Simulation summary

Al2O3 (space group Pbcn), P substituting for Al, 1 in 16 by LDA (remark: doubtful: it includes the strain energy of another functional's geometry) -> energy of substitution 6.19 eV
monoclinic ordered Sr0.5Ca0.5PbTe2 (space group P2/m), Bi_Pb defect (site 1 of 2), on 1 of 8 sublattice sites by vdW-DF (remark: doubtful: it includes the strain energy of another functional's geometry) -> energy of substitution 1.66 eV
monoclinic Ni5Si2 (space group P2/m), Au_Ni defect (11-fold site), on 1 of 20 sublattice sites by MACE-MPA-0 (machine-learned potential) -> energy of substitution 1.13 eV
rhombohedral PdMnTe (space group R3m), vanadium dopant on a manganese site, on 1 of 8 sublattice sites by rMS-RPBEl (remark: doubtful: it includes the strain energy of another functional's geometry) -> energy of substitution 0.80 eV
Ti2Ru3Sb2 (space group R3m), As substituting for Sb (11-fold site), 1 in 14 by PBEsol -> energy of substitution 0.15 eV
tetragonal CoVSrP2 (space group I-4m2), Cu_Co defect, on 1 of 5 sublattice sites by MACE-MPA-0 (machine-learned potential) -> energy of substitution 0.49 eV
hexagonal WC (space group P-6m2), Cd substituting for W, 1 in 18 by HSE06 -> energy of substitution 6.72 eV
FeSi-type RuSi (space group P213), Pd substituting for Si, 1 in 16 by rev-vdW-DF2 (remark: doubtful: it includes the strain energy of another functional's geometry) -> energy of substitution 2.70 eV